{"compound": "tetragonal NiRuIrPt intermetallic", "space_group": "P4mm, no. 99", "method": "r²SCAN", "remark": "metallic, and in good metals electrons carry most of the heat", "bulk over shear modulus": 1.79, "longitudinal sound speed [km/s]": 5.44, "transverse sound speed [km/s]": 3.08, "mean sound speed [km/s]": 3.42, "Debye temperature [K]": 429, "minimum lattice thermal conductivity [W/(m K)]": 1.1}
{"compound": "Cs3KF4", "space_group": "Cmmm", "method": "r²SCAN", "volume [Å³/atom]": 25.1}
{"compound": "Ti3Pd2Al3", "space_group": "Immm", "method": "r²SCAN", "nearest neighbours (Pd–Al) [Å]": 2.65, "nearest neighbours (Ti–Pd) [Å]": 2.71, "nearest neighbours (Ti–Ti) [Å]": 2.79, "nearest neighbours (Ti–Al) [Å]": 2.80}
{"compound": "Sr3Ge2Si2", "space_group": "Immm", "method": "r²SCAN", "mean Bader basin volume (Sr) [Å³]": 20.9, "mean Bader basin volume (Ge) [Å³]": 34.4, "mean Bader basin volume (Si) [Å³]": 25.8}
{"compound": "triclinic Na₂AgHgF₈ (sodium silver mercury fluoride)", "space_group": "P1̄, no. 2", "method": "r²SCAN", "mean Bader basin volume (Na) [Å³]": 8.2, "mean Bader basin volume (Ag) [Å³]": 14.1, "mean Bader basin volume (Hg) [Å³]": 16.2, "mean Bader basin volume (F) [Å³]": 14.6}
{"compound": "Mg2Rh3As", "space_group": "R-3m", "method": "r²SCAN", "shear modulus [GPa]": 64.2, "Young's modulus [GPa]": 169, "Poisson ratio": 0.32, "density [g/cm³]": 7.58, "hydrostatic bulk modulus [GPa]": 152, "universal anisotropy index": 0.47}
{"compound": "orthorhombic CrSn₂Se₄ (chromium tin selenide)", "space_group": "Pbam, no. 55", "method": "r²SCAN", "mean Bader basin volume (Cr) [Å³]": 11.0, "mean Bader basin volume (Sn) [Å³]": 24.8, "mean Bader basin volume (Se) [Å³]": 29.6}
{"compound": "trigonal CaMgSnF₆ (calcium magnesium tin fluoride)", "space_group": "P312, no. 149", "method": "HSE06", "theoretical band gap [eV]": 5.35}
{"compound": "CsO3", "space_group": "P21/c", "method": "r²SCAN", "electrons per atom (filled shells, Cs 5p)": 6.0, "band centre from the valence band top (filled shells, Cs 5p) [eV]": -7.01, "electrons per atom (filled shells, O 2p)": 4.0, "band centre from the valence band top (filled shells, O 2p) [eV]": -3.81}
{"compound": "Ti2CrPd", "space_group": "P4/mmm", "method": "r²SCAN", "quadrupole coupling size (Cr) [MHz]": 13.9, "highest NQR line (Cr) [MHz]": 6.96, "field gradient Vzz (Pd) [×10²¹ V/m²]": -7.87, "field gradient's asymmetry (Pd)": 0.00, "quadrupole coupling size (Pd) [MHz]": 126, "highest NQR line (Pd) [MHz]": 37.7}
{"compound": "Sr2Nb5O9", "space_group": "P4/mmm", "method": "r²SCAN", "field gradient Vzz (Sr) [×10²¹ V/m²]": -0.35, "field gradient's asymmetry (Sr)": 0.00, "quadrupole coupling size (Sr) [MHz]": 2.58, "highest NQR line (Sr) [MHz]": 0.430}
{"compound": "orthorhombic ScHf intermetallic", "space_group": "Pmmn, no. 59", "method": "r²SCAN", "absorption of a small sphere in water (400 to 700 nm) [μm²/μm³]": 13, "absorption of a small sphere in water (700 to 1350 nm) [μm²/μm³]": 6.0}
{"compound": "tetragonal Y₅Ga₂Sn intermetallic", "space_group": "I4/mcm, no. 140", "method": "r²SCAN", "mean Bader basin volume (Y) [Å³]": 19.8, "mean Bader basin volume (Ga) [Å³]": 33.3, "mean Bader basin volume (Sn) [Å³]": 45.9}
{"compound": "monoclinic CaAl₂SiO₆", "space_group": "P2/c, no. 13", "method": "r²SCAN", "mean Bader charge (Ca) [e]": 1.62, "mean Bader charge (Al) [e]": 2.58, "mean Bader charge (Si) [e]": 3.32, "mean Bader charge (O) [e]": -1.69}
{"compound": "tetragonal La₂Ni₃CuSn₄ intermetallic", "space_group": "P4̄m2, no. 115", "method": "r²SCAN", "absorption of a small sphere in water (400 to 700 nm) [μm²/μm³]": 18, "absorption of a small sphere in water (700 to 1350 nm) [μm²/μm³]": 8.7}
{"compound": "monoclinic Mg₈Sn₂Si (magnesium tin silicide)", "space_group": "C2/m, no. 12", "method": "r²SCAN", "electrons outside the atoms per formula unit": 0.28}